Computed values

Compound & Symmetry & Method & Worst-axis ρ$_{0λ}$ [×10⁻¹⁶ Ω m²] \\
\hline
monoclinic Y$_2$NiIr$_2$ & C2/c & DFT (r2SCAN) & 24.1 \\
tetragonal Ti$_4$Zn$_5$ & I4/mmm & DFT (r2SCAN) & 35.3 \\
orthorhombic La$_6$Ge$_2$Si & Immm & DFT (r2SCAN) & 69.6 \\
tetragonal Cu$_5$AlGe & P4/mmm & DFT (r2SCAN) & 9.49 \\